* CoPt2Ni in R-3m, #166, (11-20) facet, film thickness 5.3 Å: HSE calculated energy gap 0.00 eV